We ran LAK on r2SCAN geometries on a Ga atom (neighbours O at 1.80, 1.81 and 1.84 Å; H at 1.70 Å; nearest metal Zn at 3.02 Å; 1.7 Å from the defect) at an O vacancy holding one H (charge -1; as H on metal; the missing O was bonded to 1 In, 1 Ga and 2 Zn; nearest metals Ga at 1.9 Å, Zn at 2.1 Å, In at 2.3 Å, Ga at 2.4 Å and Zn at 2.5 Å) in amorphous InGaZnO4 (cooled at 270 K/ps) (remark: such values missed their lab check; a learned potential made the glass; metals trap two of the electrons, and in HSE06 such forms are almost never as stable as charge +1) and found that its quadrupole coupling C_Q of ⁷¹Ga is 15.3 MHz and its field-gradient asymmetry η is 0.86.
When a Ga atom (bonded to 5 O; to 6 O without the defect; 2.08 Å from the defect) at an O vacancy (charge +2; the missing O was bonded to 4 Ga; nearest metals Ga at 1.9 Å, Ga at 2.1 Å, Ga at 2.4 Å, Ga at 2.6 Å and Ga at 3.1 Å) in amorphous Ga2O3 is calculated with LAK on r2SCAN geometries (remark: such values missed their lab check; a learned potential made the glass), the quadrupole coupling C_Q of ⁷¹Ga is -17.3 MHz.